formula & space group & case & theory & remark & result \\
\hline
Ru (elemental ruthenium) & No. 194 & freestanding (0001) thin film (t = 1.07 nm), 5 atomic layers thick, top surface covered by an ordered hydrogen overlayer at 7.9 atoms nm⁻², T = 300 K, current ∥ [11$\bar{2}$0] & PBEsol on rescaled r²SCAN geometries & not checked against measurements & conductance per unit width in the ballistic limit 21.9 G₀/nm; area-normalized ballistic conductance 1.60 ×10¹⁵ S/m²; ballistic G/A as a fraction of the bulk value 1.09; electrical conductivity normalized to the bulk value for the same constant relaxation time 0.799; ballistic conductance ratio G/G$_{clean}$ (same crystallographic direction) 0.885 \\
CoAl (cobalt monoaluminide) & No. 221 & freestanding (110) thin film (t = 0.2 nm), 1-atomic-layer slab, [001] transport direction, 300 K & RPBE on rescaled PBEsol geometries & not checked against measurements & conductance per unit width in the ballistic limit (Fermi energy shifted by -0.2 eV) 3.27 G₀/nm; conductance per unit width in the ballistic limit (Fermi energy shifted by -0.1 eV) 2.58 G₀/nm; conductance per unit width in the ballistic limit (Fermi energy shifted by +0.1 eV) 2.43 G₀/nm; conductance per unit width in the ballistic limit (Fermi energy shifted by +0.2 eV) 2.72 G₀/nm \\
Ta (elemental tantalum) & No. 229 & freestanding (100) thin film (t = 0.66 nm), 4-monolayer film, J ∥ [001], 300 K & PBEsol + non-self-consistent spin-orbit coupling on rescaled r²SCAN geometries & not checked against measurements & conductance per unit width in the ballistic limit 7.49 G₀/nm; area-normalized ballistic conductance 0.883 ×10¹⁵ S/m²; ballistic G/A as a fraction of the bulk value 0.474; electrical conductivity normalized to the bulk value for the same constant relaxation time 0.240 \\
CoSi (cobalt monosilicide) & No. 198 & freestanding (100) thin film (t = 0.88 nm), 16-atomic-layer slab, Co/Si termination on both sides, each cleaved 0.87 Å above the next Co/Si layer, in-plane current along the more conductive <100> direction at 300 K & RPBE on rescaled r²SCAN geometries & not checked against measurements; functionals differ widely on its moments & conductance per unit width in the ballistic limit 4.08 G₀/nm; area-normalized ballistic conductance 0.355 ×10¹⁵ S/m²; ballistic G/A as a fraction of the bulk value 4.71; electrical conductivity normalized to the bulk value for the same constant relaxation time 3.78; max(G$_{up}$, G$_{down}$)/G$_{total}$ in the ballistic limit 58 % \\
Co & P63/mmc & free-standing 1.19 nm thick (0001) film, 6 atomic layers, 300 K, current along [1-100] & PBEsol & not checked against measurements; a lower magnetic state may have been missed & conductance per unit width in the ballistic limit 18.1 G₀/nm; area-normalized ballistic conductance 1.18 ×10¹⁵ S/m²; ballistic G/A as a fraction of the bulk value 1.08; electrical conductivity normalized to the bulk value for the same constant relaxation time 1.17; majority-spin fraction of the ballistic conductance 41 % \\
CuAl2 & I4/mcm & free-standing 0.75 nm thick (101) film, 12 atomic layers, both faces Al-terminated and cut 0.34 Å above the next Cu layer, with 4.3 H atoms/nm² adsorbed in an ordered layer on the top face, 300 K, current along [1-1-1] & RPBE on rescaled r²SCAN geometries & not checked against measurements & conductance per unit width in the ballistic limit (Fermi energy shifted by -0.2 eV) 4.87 G₀/nm; conductance per unit width in the ballistic limit (Fermi energy shifted by -0.1 eV) 4.73 G₀/nm; conductance per unit width in the ballistic limit (Fermi energy shifted by +0.1 eV) 4.84 G₀/nm; conductance per unit width in the ballistic limit (Fermi energy shifted by +0.2 eV) 4.51 G₀/nm \\
Rh (elemental rhodium) & No. 225 & freestanding (100) thin film (t = 1.14 nm), 6-monolayer film, J ∥ [001], 300 K & PBEsol + non-self-consistent spin-orbit coupling on rescaled r²SCAN geometries & not checked against measurements & conductance per unit width in the ballistic limit 26.3 G₀/nm; area-normalized ballistic conductance 1.80 ×10¹⁵ S/m²; ballistic G/A as a fraction of the bulk value 0.766; electrical conductivity normalized to the bulk value for the same constant relaxation time 0.574 \\
RhAl (rhodium aluminide) & No. 221 & freestanding (100) thin film (t = 1.04 nm), 7 atomic layers, Al-terminated on both sides, T = 300 K, transport along [010] & PBEsol on rescaled r²SCAN geometries & not checked against measurements; the relaxation wasn't fully converged; functionals differ widely on its moments & conductance per unit width in the ballistic limit 11.2 G₀/nm; area-normalized ballistic conductance 0.836 ×10¹⁵ S/m²; ballistic G/A as a fraction of the bulk value 1.73; electrical conductivity normalized to the bulk value for the same constant relaxation time 1.03; majority-spin fraction of the ballistic conductance 56 % \\